Simulation summary

## pristine Al(111), surface Al atom (bonded to 9 Al, and to N of the adsorbate; 0.1 Å above the adsorbate-free surface's top heavy atom; one of 2 alike) beside the adsorbed product of the step NH3 → NH2* + H* (NH3 dissociates at a bond to H), surface coverage 0.91 nm⁻²
r²SCAN+rVV10 results
remark: the product may have lower forms
shortest bond length Al-Al: 2.78 Å
longest bond length Al-Al: 3.01 Å
bond length Al-N (to the adsorbate): 1.99 Å